First-principles data

cubic perovskite strontium metasilicate by r²SCAN => rigidity modulus 164 GPa, Young's modulus E 397 GPa